First-principles data

Q: What does r²SCAN+rVV10 give for one CH4 molecule in vitreous SiO2 (transition state with closest guest–host pair H···O at 1.96 Å, in one cell's bottleneck, bounded by a ring of 9 Si plus 9 O and centred 2.05 Å from the nearest atom of the glass without the guest) (remark: a learned potential made the glass)?
A: The 13th highest harmonic eigenfrequency of the guest with the glass immobilised is 270 cm⁻¹ and the 14th highest harmonic eigenfrequency of the guest with the glass immobilised is 170 cm⁻¹.